Computed values

InAg$_{3}$ [P6$_{3}$/mmc, No. 194] | r²SCAN+rVV10 | formation enthalpy: -0.06 eV per atom